First-principles data

Crystal & System & Theory & Remark & Activation barrier relative to the adsorbed reactants [eV] & Energy of the transition state with respect to the infinitely separated reactants [eV] & Reverse activation barrier [eV] \\
\hline
silicon (100) surface in the 2×1 reconstruction with one hydrogen atom at each end of every dimer & etch step (*Si)2(*SiH)SiF + HF(g) → (*Si)2SiF2 + *SiH2 (HF breaking the Si-Si dimer bond; biaxially strained by +2%), lateral cell size: 1.23 nm² & rev-vdW-DF2//r2SCAN+rVV10 & r2SCAN+rVV10 missed its lab check on barriers & 1.39 & 1.03 & 2.51 \\